## rutile germania(1 1 0) surface [P4₂/mnm], O-terminated, with Ge₂O₂ beneath, from the bulk band edges
HSE06 results
electron affinity: 5.65 eV

## anti-Ruddlesden-Popper Ba₄Sb₂O(1 0 3) surface, terminated by a half-occupied layer of Ba, with Sb beneath, from the bulk band edges
HSE06 results
electron affinity: 0.89 eV

## ordered Mg₀.₂₅Zn₀.₇₅S(2 1 0) surface [P4̄3m], terminated by Mg (out of MgZn), with a half-occupied layer of S, a half-occupied layer of Zn and 2 S beneath, from the bulk band edges
r²SCAN results
electron affinity: 3.43 eV

## VIrGe [F-43m], (100) surface, ending in half a plane of Ir over VGe, from the bulk band edges
HSE06 results
electron affinity: 3.64 eV

## RhVO₄ (rhodium vanadate) [Cmcm], (1 1 2) surface, terminated by 2 O, with O beneath, from the bulk band edges
r²SCAN results
electron affinity: 5.72 eV

## V₄Co₅Sb₅(1 1 0) surface [I4̄], Co-terminated, with VSb beneath, from the bulk band edges
r²SCAN results
electron affinity: 3.78 eV

## CuAlTeS [I212121], (101) surface, ending in Te over Al, from the bulk band edges
HSE06 results
electron affinity: 3.79 eV

## BaFeTeO₆(0 0 1) surface [C2], terminated by a half-occupied layer of Ba, with O beneath, from the bulk band edges
r²SCAN results
electron affinity: 2.41 eV

## CdZnTe2 [I-42d], (101) surface, ending in half a plane of Te over Zn, from the bulk band edges
r2SCAN+rVV10 results
electron affinity: 4.42 eV

## CuC2S2O6F6 [P-1], (111) surface, ending in CS over OF, from the bulk band edges
r2SCAN+rVV10 results
electron affinity: 5.48 eV

## C16H12MnN2O4 [P-1], (011) surface, ending in NH over H (out of CH), C, C, 2 C (out of C2H) and H, from the bulk band edges
r2SCAN+rVV10 results
electron affinity: 4.52 eV

## FeNbO₄ (iron(III) niobate) [C2/m], (0 0 1) surface, O-terminated, with O and FeO beneath, from the bulk band edges
r2SCAN+U results
electron affinity: 4.30 eV